| Compound | Space group | System | Theory | Remark | Result |
|---|---|---|---|---|---|
| short-circuited IrAl(110)/wurtzite AlN(0001)/IrAl(110) capacitor | - | 8 cation planes thick, CsCl-type IrAl strained to fit the film, abrupt single-domain model, polarized from bottom to top, with one N moved from the film's outermost layer into the electrode at the top interface, one per 83 Å², neutral cell, planes counted from the interface that the polarization points away from | r2SCAN+rVV10 | not checked against measurements; the electrode is strained by up to 5.8% | Fermi-level-referenced band shift from the defect at cation plane 1 0.03 eV; Fermi-level-referenced band shift from the defect at cation plane 2 -0.01 eV; Fermi-level-referenced band shift from the defect at cation plane 3 -0.04 eV; Fermi-level-referenced band shift from the defect at cation plane 4 -0.08 eV; Fermi-level-referenced band shift from the defect at cation plane 5 -0.11 eV; Fermi-level-referenced band shift from the defect at cation plane 6 -0.15 eV |
| OH-terminated amorphous HfO2 (6.7 OH nm⁻²) | - | reaction Hf(NEtMe)4 → HfC12H32N4(H)* (in which the surface's O-H bond parts, with what it took from the surface in brackets; Hf(NEtMe)4 = tetrakis(ethylmethylamido)hafnium) at a full inhibitor layer of trimethoxy(propyl)silane (bound by Si(nPr)(OMe)3 + H* → SiC5H13O2* + CH4O; 2.5 per nm²), 1.19 nm² periodic slab, gas held at 10 Pa | transition-state theory on optB88-vdW//r2SCAN+rVV10 | not checked against measurements; an unconfirmed saddle; one patch of a glass that a learned potential made; other bonds change too; the product can fall back, so it assumes a further step that takes 1 s; with estimated vibrations | log10 of the site-normalized net reaction rate in s⁻¹ at 150 °C, with competing channels neglected -19.3; log10 of the site-normalized net reaction rate in s⁻¹ at 250 °C, with competing channels neglected -19.2; log10 of the site-normalized net reaction rate in s⁻¹ at 350 °C, with competing channels neglected -19.3 |
| neutral Si atom interacting with a neutral Xe atom in vacuum | - | interaction energy as a fraction of the bare internuclear repulsion, lowest state identified | scalar-relativistic r2SCAN | not checked against measurements | screening function Φ(R = 1.2 Å) 0.00802; screening function Φ(R = 1.3 Å) 0.00615; screening function Φ(R = 1.4 Å) 0.00465; screening function Φ(R = 1.5 Å) 0.00346; screening function Φ(R = 1.6 Å) 0.00254; screening function Φ(R = 1.8 Å) 0.00132 |
| near-interfacial dangling bond on a C atom that replaces a top-layer Si and bonds to three other C atoms in SiO2-covered polar-face 4H-SiC (model 4) | - | depth 1.1 Å in the 4H-SiC, SiO2 on Si-face (0001), interface 1 | r2SCAN meta-GGA | one site in one model; shallow levels aren't counted | trap charge state in equilibrium with EF at Ev of 4H-SiC 1 e; equilibrium defect charge with EF aligned to the bottom of the conduction band of 4H-SiC 0.00 e |
| single Au atom on freestanding 1H-phase NbS2 monolayer with two S vacancies on opposite faces at nearest sites | - | - | rev-vdW-DF2 | not checked against measurements; leaving the opening costs more | penetration barrier through the sheet from the landing site 1.36 eV |
| SiH4 on the clean Ti-terminated TiN(111) surface | - | coverage 1.08 per nm², reacted: split into SiH2 (on Ti) and 2 × H (on Ti), 2 Si-H bonds opened | vdW-DF2 | the program warned about an electronic state; may include a change of the slab's magnetic state | shortest interfacial Si-Ti bond, adsorbate Si to substrate Ti 2.51 angstrom |
| amorphous InGaZnO4 with 6.9 OH per nm² | - | reaction O-TaCl4* + H2O → O-TaCl3(OH)* + HCl (co-reactant's ligand exchange; following O-H* + TaCl5 → O-TaCl4* + HCl; the grafted Ta is bonded to one O and one OH of the surface), 1.16 nm² cell | HSE06-D3(BJ)//r2SCAN+rVV10 | not checked against measurements; one patch of a glass that a learned potential made; other bonds change too | ΔE_ads before reaction (negative if bound) -1.08 eV |
| AlClI3 on Al-terminated Al3Ta(110) | - | - | rev-vdW-DF2 | a bond is so stretched that an adsorbate may be little more than its pieces | net charge of the adsorbed species by Bader analysis -1.57 e; ΔWF on adsorption, 1.4 nm² per adsorbate 0.81 eV; highest adsorbate normal-mode frequency (harmonic approximation) 434 cm⁻¹ |
| Cu2O(100) with 5.6 bridging OH per nm² (a model of copper's native oxide) | - | reaction [C4H9O3P]H* + Ru(EtCp)2 → [C4H9O3P]Ru(EtCp)* + EtCpH (Ru(EtCp)2 = bis(ethylcyclopentadienyl)ruthenium) at a full inhibitor layer of butylphosphonic acid (bound by BuPO3H2 + OH* → PC4H10O3* + H2O; 5.6 per nm²), less one molecule per cell,, 1.43 nm² cell, gas at 10 Pa | transition-state theory on HSE06-D3(BJ)//r2SCAN+rVV10 | not checked against measurements; from a constrained structure, not a true saddle; the reference layer relaxed to a lower form; with estimated vibrations | log10 of the first-order rate constant for reaction of the adsorbed species, in s⁻¹, at 250 °C -37.1 |
| Ta2N | P-31m, #162 | W interstitial defect (W_i) | RPBE on r2SCAN geometries | not checked against measurements; a lower, disordered structure isn't counted; it pushes an atom of N off its site | W defect formation energy (reference: elemental bulk W) 8.75 eV |
| neutral Y atom interacting with a neutral Hf atom in vacuum | - | energies in the center-of-mass system, collision at zero impact parameter, lowest state found | scalar-relativistic Hartree-Fock | not checked against measurements | distance of closest approach at 300 eV 0.939 angstrom; distance of closest approach at 1000 eV 0.693 angstrom; distance of closest approach at 3000 eV 0.513 angstrom |
| clean Ru(0001) | - | ordered monolayer of the phosphonic acid C11H26NO3P (R-PO(OH)2 → RPO3H* + ½ H2, R = 11-aminoundecyl), packing density 3.17 molecules/nm², 1 per supercell | optB88-vdW on rev-vdW-DF2 geometries | not checked against measurements; noisy by about 0.05 eV | work function of the bare surface 5.32 eV |
| TiB | Pnma | (010) top surface, current in that plane and perpendicular to [001], single crystal with fully diffuse surfaces | r2SCAN + a Boltzmann size-effect model | not checked against measurements; its bulk resistivity comes from a calculation that missed its lab check | thin-film resistivity at 295 K and 5 nm thickness 51.6 micro-ohm cm; thin-film resistivity at 295 K and 10 nm thickness 38.5 micro-ohm cm; thin-film resistivity at 295 K and 20 nm thickness 31.7 micro-ohm cm |
| wurtzite AlN with Hf on 6.25% of the cation sites and compensating vacancies on 2.08% of the cation sites | - | (0001) film at -3% biaxial strain, one quasi-random Al44Hf3N48 cell, single domain | DFT-LDA | not checked against measurements | piezoelectric constant e33 1.22 C m⁻²; piezoelectric constant e31 -0.77 C m⁻²; piezoelectric constant e15 -0.61 C m⁻²; e31,f -1.13 C m⁻² |
| a-In-Ga-O (cation ratio In:Ga = 1:1) | - | O atom (bonded to 2 In and 1 Ga; 3.87 Å from the defect) at interstitial H (charge -1; as a hydroxyl; nearest metals In at 2.6 Å, In at 2.7 Å, Ga at 2.8 Å, In at 2.8 Å and In at 3.0 Å) | r2SCAN meta-GGA | such values missed their lab check; a learned potential made the glass; the structure isn't a minimum in HSE06; metals trap two of the electrons, and in HSE06 such forms are almost never as stable as charge +1; includes a lasting rearrangement of the glass | ¹⁷O QCC (C_Q) 4.67 MHz; quadrupole asymmetry parameter η 0.78 |
| amorphous indium gallium zinc oxide with an atomic ratio of In:Ga:Zn = 2:3:1 | - | In atom (bonded to 5 O; 3.34 Å from the defect) at an O vacancy holding one H (charge +1; as H on metal; the missing O was bonded to 2 In and 1 Ga; nearest metals Ga at 1.7 Å, In at 2.1 Å, In at 3.3 Å, In at 3.5 Å and Ga at 3.6 Å) | r2SCAN meta-GGA | such values missed their lab check, which had only other elements; a learned potential made the glass | ¹¹⁵In C_Q 346 MHz; quadrupole asymmetry parameter η 0.46 |